First-principles data

Compound, Symmetry, Method, Result
Ca2Rh5InAs2, #127, r²SCAN, arsenic 4s occupation number per atom 1.6; barycentre of the filled part of the As 4s band referenced to the Fermi energy -12.77 eV; arsenic 4p occupation number per atom 3.5; barycentre of the filled part of the As 4p band referenced to the Fermi energy -5.17 eV
CsBi(CO3)2, #15, r²SCAN, carbon 2p occupation number per atom 1.4; centre of gravity of the occupied C 2p states with respect to the top of the valence band -5.67 eV; oxygen 2p occupation number per atom 4.8; centre of gravity of the occupied O 2p states with respect to the top of the valence band -2.94 eV